[LAK on r2SCAN geometries] In-Ga-Zn oxide (amorphous, 2:3:1 metal atomic ratio), O atom (bonded to 1 In and 2 Ga; to 3 Ga without the defect; 3.26 Å from the defect) at interstitial H (charge -1; as a hydroxyl; nearest metals Zn at 2.5 Å, Ga at 2.5 Å, Ga at 2.6 Å, Ga at 2.8 Å and Ga at 3.2 Å) (remark: such values missed their lab check; a learned potential made the glass; metals trap two of the electrons, and in HSE06 such forms are almost never as stable as charge +1): nuclear quadrupole coupling constant C_Q of ¹⁷O = 4.70 MHz